Computed values

ωB97M-V//ωB97X-D3(BJ) predicts that the gas-phase dissociative ionization e⁻ + CuCp(NCMe) → Cu(NCMe) + Cp⁺ + 2 e⁻ (NCMe: acetonitrile) (remark: not checked against measurements) has a thermochemical threshold at 0 K of 11.73 eV.

r2SCAN+rVV10//rev-vdW-DF2 gives adsorbed [Ir(acac)2] on the (111) surface of iridium (acac: acetylacetonate) (remark: the same calculation in rev-vdW-DF2 missed its lab check) a ΔE_form (ref. Ir(s), CH4(g), H2O(g), H2(g)) of 10.59 eV.

r²SCAN gives Hf0.5Zr0.5O2:Lu (Pca2₁, 6.25% cation-site substitution, 1.56% of O sites vacant for charge balance) ((001) growth plane, 0% biaxial strain, disorder represented by a single quasi-random Hf15Zr15Lu2O63 supercell) (remark: not checked against measurements) a unit-cell dimension a of 5.272 Å, a lattice parameter b of 5.062 Å and a unit-cell edge c of 5.101 Å.

DFT-LDA gives charge-compensated Y/Ce co-doped polar orthorhombic ZrO2 (Pca2_1) with Y on 6.25% and Ce on 3.12% of cation sites and vacancies on 1.56% of O sites (fully relaxed, one Zr29Y2CeO63 special quasirandom structure (SQS), single-domain, x_1 along the long axis and x_3 along P, with P referenced to fluorite) (remark: not checked against measurements) a d33 of -3.4 pm/V, a d31 of 1.5 pm/V, a d32 of -3.6 pm/V, a d15 of -0.1 pm/V, a d24 of 10.7 pm/V and a d33,f (clamped film, along c) of -4.15 pm/V.

r2SCAN-D4//ωB97X-D3(BJ) gives the gas-phase dissociative electron attachment e⁻ + GaMe2(NEt2) → GaMe(NEt2)⁻ + CH3 (remark: not checked against measurements) a thermochemical threshold at 0 K of 1.82 eV.

r2SCAN+rVV10//rev-vdW-DF2 predicts that formation of cyclo[C(CH2CH3)(O)CCHCHCHCH]* and H* from cyclo[C(CH2CH3)(O)CHCHCHCHCH]* on the Mo(321) facet (remark: not checked against measurements) has a ΔE_rxn (species adsorbed separately) of -0.40 eV.

RPBE on rescaled rev-vdW-DF2 geometries gives N in place of one Rh atom in the top plane of the Rh(110) surface (N relaxes off the site) (remark: the same calculation in rev-vdW-DF2 missed its lab check on pure metals; metastable, as the impurity lies lower away from the site) an E_form(N_Rh) with respect to NH3(g) − 3/2 H2(g) and solid Rh of 1.58 eV and a ΔE_seg (this site minus the equivalent site at 5.2 Å depth) of -1.97 eV.

HSE06 + transition-state theory with r2SCAN prefactors predicts that oxygen vacancy in amorphous mixed In–Ga oxide, metal ratio In:Ga = 2:1 (180-atom cell, configuration 7) (remark: a learned potential made the glass; not checked against measurements; corrected for the glass's own relaxation) has an E_a from an Arrhenius fit of the defect diffusivity over 100–400 °C, charge state +2 of 1.36 eV and a log10 of the diffusion pre-exponential factor D_0 in cm²/s, charge state +2, 100 to 400 °C of -0.7.